Calculated properties

We ran PET-MAD-S 1.6 (machine-learned potential) on CdHg3Zn2Te6 (cadmium mercury zinc telluride) in P3m1 and found that its shear modulus (Hill average) is 15.08 GPa, its Young's modulus (Hill average) is 40.32 GPa, its elastic constant C11 is 60.22 GPa, its elastic constant C12 is 32.78 GPa, its elastic constant C13 is 27.22 GPa and its elastic constant C33 is 76.82 GPa.
When Cu2SbTe in Amm2 is calculated with MACE-MPA-0 (machine-learned potential), the shear modulus (Hill average) is 16.55 GPa, the Young's modulus (Hill average) is 43.66 GPa, the Poisson's ratio (Hill average) is 0.319, the longitudinal speed of sound in a polycrystal is 2.943 km/s, the transverse speed of sound in a polycrystal is 1.516 km/s and the elastic Debye temperature is 181.2 K.
When ScAl2N3 (scandium aluminum nitride) in I-4m2 is calculated with PBEsol, the shear modulus (Hill average) is 70.13 GPa, the Young's modulus (Hill average) is 186.1 GPa, the elastic constant C11 is 330.9 GPa, the elastic constant C12 is 55.55 GPa and the elastic constant C13 is 148.5 GPa.
We ran r2SCAN on AgLuZn intermetallic in P-62m and found that its shear modulus (Hill average) is 37.82 GPa, its Young's modulus (Hill average) is 99.07 GPa, its elastic constant C11 is 131.4 GPa, its elastic constant C12 is 55.25 GPa, its elastic constant C13 is 74.46 GPa and its elastic constant C33 is 109.4 GPa.
We ran GAM on KBaTi2O6 in Fm-3m (remark: doubtful) and found that its shear modulus (Hill average) is 87.90 GPa, its Young's modulus (Hill average) is 219.5 GPa, its elastic constant C11 is 257.7 GPa, its elastic constant C12 is 89.17 GPa, its elastic constant C44 is 90.41 GPa and its Poisson's ratio (Hill average) is 0.248.
We ran PBEsol on ordered In0.5Al0.5O in P63/mmc and found that its shear modulus (Hill average) is 94.76 GPa, its Young's modulus (Hill average) is 237.3 GPa, its elastic constant C11 is 317.2 GPa, its elastic constant C12 is 88.33 GPa, its elastic constant C13 is 46.09 GPa and its elastic constant C33 is 446.9 GPa.
We ran MACE-MPA-0 (machine-learned potential) on SrAl2O4 (strontium monoaluminate) in Fd-3m and found that its shear modulus (Hill average) is 46.83 GPa, its Young's modulus (Hill average) is 127.8 GPa, its elastic constant C11 is 184.1 GPa, its elastic constant C12 is 143.5 GPa, its elastic constant C44 is 81.03 GPa and its Poisson's ratio (Hill average) is 0.364.
We ran PBEsol on In4GeO8 in C2/m and found that its shear modulus (Hill average) is 40.63 GPa, its Young's modulus (Hill average) is 102.0 GPa, its Poisson's ratio (Hill average) is 0.255, its longitudinal speed of sound in a polycrystal is 4.411 km/s and its transverse speed of sound in a polycrystal is 2.528 km/s.
When ordered Hg0.4Zn0.6S0.4Te0.6 in R3m is calculated with Stillinger-Weber (force field), the shear modulus (Hill average) is 22.93 GPa, the Young's modulus (Hill average) is 61.63 GPa, the elastic constant C11 is 101.0 GPa, the elastic constant C12 is 53.16 GPa, the elastic constant C13 is 46.20 GPa and the elastic constant C33 is 99.53 GPa.
We ran EAM (force field) on W4Cu in I4/m and found that its shear modulus (Hill average) is 123.3 GPa, its Young's modulus (Hill average) is 313.7 GPa, its elastic constant C11 is 384.4 GPa, its elastic constant C12 is 141.6 GPa, its elastic constant C13 is 152.1 GPa and its elastic constant C33 is 403.0 GPa.
We ran SevenNet-0 (machine-learned potential) on SrZnO2 (strontium zincate) in R-3m and found that its shear modulus (Hill average) is 14.18 GPa, its Young's modulus (Hill average) is 38.89 GPa, its elastic constant C11 is 67.62 GPa, its elastic constant C12 is 26.65 GPa, its elastic constant C13 is 36.95 GPa and its elastic constant C33 is 151.4 GPa.
When K2CaPbO4 (potassium calcium lead oxide) in P2/m is calculated with SevenNet-l3i5 (machine-learned potential), the shear modulus (Hill average) is 37.77 GPa, the Young's modulus (Hill average) is 95.05 GPa, the Poisson's ratio (Hill average) is 0.258, the longitudinal speed of sound in a polycrystal is 4.843 km/s, the transverse speed of sound in a polycrystal is 2.765 km/s and the elastic Debye temperature is 360.3 K.